First-principles data

monoclinic Zr5NbB3C2 (C2/m, monoclinic); vdW-DF2 (remark: doubtful: it includes the strain energy of another functional's geometry); excess enthalpy over a mechanical mixture of C2/m Zr5NbC5 and C2/m Zr5NbB5 -32.61 meV/atom